DFT results

When ScYAl2N4 [Pm] (on the lattice of ScInAl2N4) is calculated with PBE, the average nearest-neighbor distance ⟨d_NN⟩ is 1.944 Å and the mean Y-site bond distance (CN = 4) is 2.176 Å. When Sn3Ge4SeTe6 [Cm] (-3% biaxial strain in the (001) plane, other dimensions held) is calculated with r2SCAN, the average nearest-neighbor distance ⟨d_NN⟩ is 2.832 Å, the shortest bond length from Se to its first coordination sphere is 2.634 Å and the longest Se bond length in the first coordination shell is 3.189 Å. When permingeatite (Cu₃SbSe₄) (shear strain of +4.5% between the [110] and [001] directions) is calculated with r2SCAN, the average nearest-neighbor distance ⟨d_NN⟩ is 2.420 Å, the shortest bond length from Se to its first coordination sphere is 2.394 Å and the longest Se bond length in the first coordination shell is 2.638 Å. When NaCsGeCl₆ [F4̄3m, #216] (+1.6% biaxial strain parallel to (110), zero out-of-plane strain) is calculated with PBEsol, the average nearest-neighbor distance ⟨d_NN⟩ is 2.512 Å, the shortest bond length from Cs to its first coordination sphere is 3.610 Å and the longest Cs bond length in the first coordination shell is 3.666 Å. When a sheet of VOBr (+4% uniaxial strain along a shortest lattice vector, other dimensions held) is calculated with PBE, the average nearest-neighbor distance ⟨d_NN⟩ is 2.155 Å, the separation of the outermost nuclei along the surface normal is 5.336 Å, the shortest bond length from V to its first coordination sphere is 1.963 Å and the longest V bond length in the first coordination shell is 2.173 Å. We ran r2SCAN on LuPdIn [P6̄2m, #189] (+2% biaxial strain parallel to (0001), zero out-of-plane strain) and found that its average nearest-neighbor distance ⟨d_NN⟩ is 2.875 Å, its shortest bond length from In to its first coordination sphere is 2.763 Å and its longest In bond length in the first coordination shell is 2.905 Å. We ran PBE on CoNiGeSi [Pm, #6] (-2.4% strain along the [100] axis, no transverse cell relaxation) and found that its average nearest-neighbor distance ⟨d_NN⟩ is 2.292 Å, its shortest bond length from Si to its first coordination sphere is 2.258 Å and its longest Si bond length in the first coordination shell is 2.699 Å. We ran PBEsol on a two-dimensional crystal of Cd₂FeO₆ and found that its average nearest-neighbor distance ⟨d_NN⟩ is 1.925 Å, its separation of the outermost nuclei along the surface normal is 1.988 Å and its lattice constant a is 5.472 Å. We ran PBE on Ba2ZrTiO6 [P4/mmm] (+2.4% uniaxial strain along [110], other dimensions held) and found that its average nearest-neighbor distance ⟨d_NN⟩ is 2.212 Å, its shortest bond length from O to its first coordination sphere is 1.958 Å and its longest O bond length in the first coordination shell is 2.154 Å. We ran PBE on ordered Sn₀.₅Si₀.₅O₂ [P4̄2₁m, #113] (+1.5% biaxial strain parallel to (001), zero out-of-plane strain) and found that its average nearest-neighbor distance ⟨d_NN⟩ is 1.852 Å, its shortest bond length from Si to its first coordination sphere is 1.808 Å and its longest Si bond length in the first coordination shell is 1.953 Å. We ran r2SCAN on SnSi4C2Ge3 [Cm] (+2% biaxial strain in the (001) plane, other dimensions held) and found that its average nearest-neighbor distance ⟨d_NN⟩ is 2.105 Å, its shortest bond length from Si to its first coordination sphere is 1.909 Å and its longest Si bond length in the first coordination shell is 2.123 Å. We ran PBE on Co₃NiPt₄ [Im3̄m, #229] (lattice fixed to that of Co₃NiFe₄) and found that its average nearest-neighbor distance ⟨d_NN⟩ is 2.464 Å and its mean Pt-site bond distance (CN = 8) is 2.464 Å. We ran PBEsol on Co5Pd [R32] (-3% uniaxial strain along [1-100], other dimensions held) and found that its average nearest-neighbor distance ⟨d_NN⟩ is 2.427 Å, its shortest bond length from Co to its first coordination sphere is 2.403 Å and its longest Co bond length in the first coordination shell is 2.529 Å. We ran PBE+D3(BJ) on Ti₃Se₂Te₄ [P3m1, #156] (+4.5% strain along the [112̄0] axis, no transverse cell relaxation) and found that its average nearest-neighbor distance ⟨d_NN⟩ is 2.653 Å, its shortest bond length from Te to its first coordination sphere is 2.731 Å and its longest Te bond length in the first coordination shell is 2.808 Å. When KLaHfTiO₆ [Pmm2, #25] (+2.4% biaxial strain parallel to (100), zero out-of-plane strain) is calculated with PBEsol, the average nearest-neighbor distance ⟨d_NN⟩ is 2.105 Å, the shortest bond length from O to its first coordination sphere is 1.817 Å and the longest O bond length in the first coordination shell is 2.190 Å. When Ge3Si [P-4m2] (+1.5% shear strain between [100] and [001]) is calculated with PBEsol, the average nearest-neighbor distance ⟨d_NN⟩ is 2.418 Å, the shortest bond length from Ge to its first coordination sphere is 2.407 Å and the longest Ge bond length in the first coordination shell is 2.460 Å. We ran PBE on HfCo [Pm3̄m, #221] (lattice fixed to that of TiCo) and found that its average nearest-neighbor distance ⟨d_NN⟩ is 2.582 Å and its mean Hf-site bond distance (CN = 8) is 2.582 Å. When a two-dimensional crystal of SnSe (strained +1.5% along both in-plane axes) is calculated with PBEsol, the average nearest-neighbor distance ⟨d_NN⟩ is 2.687 Å, the separation of the outermost nuclei along the surface normal is 2.694 Å, the shortest bond length from Se to its first coordination sphere is 2.687 Å and the longest Se bond length in the first coordination shell is 3.153 Å. When ordered In₀.₅Al₀.₅Sb [P3m1, #156] (lattice fixed to that of InGaSb₂) is calculated with PBEsol, the average nearest-neighbor distance ⟨d_NN⟩ is 2.703 Å and the mean Al-site bond distance (CN = 4) is 2.693 Å. We ran PBE on NbMo7N8 [P3m1] (-3% uniaxial strain along [0001], other dimensions held) and found that its average nearest-neighbor distance ⟨d_NN⟩ is 2.140 Å, its shortest bond length from Mo to its first coordination sphere is 2.134 Å and its longest Mo bond length in the first coordination shell is 2.187 Å. When ordered Ge₁.₅Si₁.₅N₄ [Pm, #6] (+1.5% biaxial strain parallel to (100), zero out-of-plane strain) is calculated with PBEsol, the average nearest-neighbor distance ⟨d_NN⟩ is 1.779 Å, the shortest bond length from Ge to its first coordination sphere is 1.831 Å and the longest Ge bond length in the first coordination shell is 1.888 Å. We ran LDA on La2TiFeO6 [P4/mmm] (on the lattice of La2TiScO6) and found that its average nearest-neighbor distance ⟨d_NN⟩ is 2.108 Å and its mean Fe-site bond distance (CN = 6) is 1.971 Å. When V₃TaNb₂C₆ [P6̄, #174] (shear strain of +3.6% between the [112̄0] and [11̄00] directions) is calculated with PBEsol, the average nearest-neighbor distance ⟨d_NN⟩ is 2.036 Å, the shortest bond length from Ta to its first coordination sphere is 2.221 Å and the longest Ta bond length in the first coordination shell is 2.228 Å. We ran PBE on LuTaO₄ [P2/c, #13] (+3% biaxial strain parallel to (001), zero out-of-plane strain) and found that its average nearest-neighbor distance ⟨d_NN⟩ is 2.004 Å, its shortest bond length from Lu to its first coordination sphere is 2.218 Å and its longest Lu bond length in the first coordination shell is 2.380 Å.